Computed values

## SiMe2(NMe2)2 adsorbed on amorphous Al2O3 with 7.2 OH per nm², coverage 0.90 per nm², intact
r2SCAN+rVV10 results
remark: one small patch, and a learned potential made the glass; the surface is metastable, as it has a lower form
E_def,surf: 1.01 eV
adsorbate preparation energy: 0.66 eV
interaction energy between the deformed adsorbate and the deformed surface: -3.07 eV
nonlocal correlation contribution to the adsorption energy (dispersion): -0.67 eV

## beta-Ga2O3, F–S defect pair (F_O–S_O), charge +1, on the O site with 3 Ga at 1.84 to 1.94 Å, atom: F with 3 Ga at 1.95 to 2.22 Å, part of the defect
DFT (r2SCAN) results
F Bader charge q (ground state): -0.79 e

## gas-phase reaction Mo(NtBu)2(NMe2)2 + SiH4 → Mo(NtBu)2H(NMe2) + SiH3(NMe2)
PBE0-D3(BJ) results
remark: not checked against measurements
reaction enthalpy at 298 K: 17.2 kJ/mol
reaction entropy ΔS_r (298 K, 1 bar): 36 J/(mol K)

## a stack of MoS2, WS2 and WS2 (bottom to top) in AbA BaB AbA stacking, sites lettered from the bottom, anions in capitals, strained to a common lattice
rev-vdW-DF2 with spin-orbit coupling results
remark: not checked against measurements
projected weight of the lowest-energy conduction band state on layer 2 from the bottom: 0.00 %
projected weight of the lowest-energy conduction band state on layer 3 from the bottom: 0.00 %

## single Ag atom on free-standing monolayer 1H-MoS2 with a V_MoS3 vacancy complex (one Mo and three neighbouring S, cut from the upper face), where it lands from below
r2SCAN+rVV10 results
net Bader charge of Ag: 0.26 e
Hirshfeld-partitioned spin magnetization on Ag: 0.03 μ_B
net spin moment: 1 μ_B
closest Ag–S distance: 2.63 Å
closest Ag–Mo distance: 2.79 Å

## Ti2AlC (space group P63/mmc), interstitial O, under 1 bar of O2, if no compound forms
RPBE on rescaled r2SCAN geometries results
remark: not checked against measurements; beyond the dilute limit, so only a formal value
log₁₀ solubility of O (O/host atomic ratio) at 100 °C: 39.0
log₁₀ solubility of O (O/host atomic ratio) at 400 °C: 19.3
log₁₀ solubility of O (O/host atomic ratio) at 800 °C: 10.2

## solid ZnF2 (space group P42/mnm), etch reaction ZnF2(s) + 2 HCl(g) → ZnCl2(g) + 2 HF(g)
ωB97M-V//r2SCAN+rVV10 results
remark: only r2SCAN+rVV10 has a lab check's verdict
ΔE_rxn per atom removed (overall reaction): 1.37 eV

## a-InZnO (In:Zn = 1:1), O atom (neighbours Zn at 2.04 Å (which has 5 O), In at 2.06 Å (5 O), In at 2.09 Å (5 O), Zn at 2.10 Å (5 O)), defect-free, quenched sample 4, 1 eV broadening, energy scale calibrated to ZnO's measured peak
r2SCAN with half a core hole results
remark: such values missed their lab check; a learned potential made the glass
oxygen K-edge photoabsorption onset (defined by σ reaching 0.25 Mb): 531.52 eV
normalized first moment of the O K-edge XAS spectrum over 528–548 eV: 538.65 eV
energy of the 1st of 2 peaks in the oxygen K-edge X-ray absorption spectrum: 535.5 eV
energy of the 2nd of 2 peaks in the O K-edge XANES: 541.7 eV

## gaseous ScH2(OH), name: dihydrido(hydroxo)scandium
ωB97M-V//ωB97X-D3(BJ) results
H 1s contribution to the orbital from which the electron is removed in vertical ionisation: 77 %
Sc 3d contribution to the orbital from which the electron is removed in vertical ionisation: 12 %
weight of the vertical-ionisation hole orbital outside the span of the occupied free-atom shells: 6 %
hole-orbital RMS radius (vertical ionisation): 1.8 Å

## a free-standing (110) film of 11 cation layers cut from zinc blende (F-43m) ZnO, indexed on a 4.5 × 4.5 × 4.5 Å cell, bare
LDA on r2SCAN+rVV10 geometries results
remark: not checked against measurements
γ_surf (mean of both faces): 1.19 J/m^2
energy difference ΔE relative to the bulk P63mc wurtzite polymorph: 211.3 meV per cation
energy of the crystal that it was cut from relative to the bulk wurtzite (P63mc) phase: 13.2 meV per cation
magnitude of the vacuum potential step across the slab: 0.00 eV

## Ru(0001), with a quarter layer of O in hcp hollows (2×2), I atom (bonded to Hf, and to 3 Ru of the surface; one of 2 alike) of intact adsorbed HfI4, coverage 0.99 per nm²
r2SCAN+rVV10 results
remark: partly dissociated, with a bond stretched by over 18%; a bond of the surface opens
bonded I–Hf distance: 2.98 Å
shortest adsorbate–surface I–Ru distance: 2.78 Å
max. I-Ru bond length (adsorbate-substrate): 2.95 Å
height h above the top non-H atom of the adsorbate-free slab: 1.2 Å

## an extra Ru atom in organosilicate glass (SiCOH) with two methyl groups to three Si, charge +2, Fermi level at mid-gap, mean over cells' lowest sites
PBEsol on r2SCAN geometries results
remark: not checked against measurements; the glass is a bond-switching model
dissolution energy relative to bulk Ru: 8.01 eV
dissolution energy with respect to a free Ru atom: 0.25 eV

## SiO2(101) (α-cristobalite, 4.9 single silanols/nm²), band of the Si-O stretch of OH bonded to Si (mixed with the motion of the slab's own bonds; 2 modes per cell) at the reacting site after the step O-MoCl4* + H2O → O-MoCl3(OH)* + HCl (earlier: MoCl5 binds at O-H and loses Cl as HCl), 1.6 nm² cell
rev-vdW-DF2 results
remark: not checked against measurements; the product may have lower forms
out-of-plane IR intensity per cell: 35 km/mol

## clean GaAs(001) beta2(2x4), reaction In(CH3)3(g) → In(CH3)2* + CH3* (dissociative adsorption) at the two atoms of one dimer (bare As and bare As), the dimer is a top one, 2.55 nm² cell
r2SCAN+rVV10 results
ZPE contribution to the surface reaction barrier E_a, referenced to the adsorbed reactant: 0.01 eV
ΔE_ZPE of the TS with respect to the separated reactants: 0.04 eV
ZPE correction to the adsorption energy of the unreacted adsorbed state: 0.03 eV
difference in zero-point energy between the product and the separated reactants (product minus reactants): 0.08 eV

## bare NiAl(110), surface Al atom (bonded to 6 Ni and 2 Al, and to 2 F of the adsorbate; 0.3 Å above the adsorbate-free surface's top heavy atom) beside reacted F2 (split into 2 × F (on Al)), coverage 1.08 per nm²
r2SCAN+rVV10 results
remark: other products may be lower
smallest bond length d(Al–Ni): 2.58 Å
maximum bond distance r_max(Al–Ni): 2.66 Å
d(Al–Al): 2.81 Å
smallest r(Al–F) to the adsorbed species: 1.86 Å
d_max(Al–F) to the adsorbate: 1.87 Å

## gas-phase reaction AuMe3(PF3) → AuMe3 + PF3
CCSD(T)//PBE0-D3(BJ) results
bond dissociation enthalpy at 298 K: 106.2 kJ/mol

## two-atom system of uncharged N and Pd in free space, lowest electronic state found, relative to the separate atoms
scalar-relativistic Hartree-Fock results
remark: not checked against measurements
pair interaction energy at an interatomic distance of 1.6 Å: 1.548 eV

## coincidence interface of NiAl(110) with Ta-terminated WC-type TaN(0001), matched at 13:20 surface cells, rotated by 16.1°, TaN strained by 1.5% and -0.6%
DFT (r2SCAN) results
remark: this method missed its lab check; an idealized interface
W_adh: 4.13 J/m^2

## elementary step CH3CH* + O* → CH3C* + OH* on Mo(111)
optB88-vdW//rev-vdW-DF2 results
remark: not checked against measurements
reaction energy relative to isolated adsorbed species, without coadsorbate interactions: 0.08 eV

## gaseous Zr(OH)3, name: trihydroxozirconium
PBE0-D3(BJ)//ωB97X-D3(BJ) results
remark: not checked against measurements
IE_v: 6.56 eV
IP_ad: 6.33 eV
vertical electron affinity: 0.06 eV
EA_adiab: 0.21 eV
anion vertical electron detachment energy (VEDE): 0.68 eV

## interstitial O in amorphous In-Ga-Zn oxide (In:Ga:Zn = 3:2:1), at a site where it rests at charge 0 as a peroxide ion, with O bonded to Zn at 2.10 Å, In at 2.13 Å, In at 2.37 Å, and O bonded to Ga at 2.08 Å, In at 2.27 Å, In at 2.58 Å
HSE06 (relaxed in HSE06) results
remark: a learned potential made the glass; not checked against measurements, and a related check on crystals missed; one site in one model
effective electron–electron correlation energy U: -1.10 eV

## gas-phase dissociative electron attachment e⁻ + MoO2Cl(NEtMe) → MoOCl(NEtMe)⁻ + O
r2SCAN-D4//ωB97X-D3(BJ) results
remark: not checked against measurements
0 K thermochemical threshold energy: 5.66 eV

## gaseous RuO, name: ruthenium monoxide
r2SCAN-D4//ωB97X-D3(BJ) results
remark: the triplet is spin-contaminated, so the true gap may differ much
relative electronic energy of the triplet (quintet = 0): 0.67 eV

## hydrogen interstitial (H_i) in a-In-Ga-Zn-O with In:Ga:Zn = 2:1:3
hybrid DFT (HSE06) results
remark: a learned potential made the glass; not checked against measurements; the RPA puts such levels lower in energy
sample-to-sample spread (1σ) in the +1/-1 transition level, with each charge at its most stable site and only the hydride form at charge -1: 0.11 eV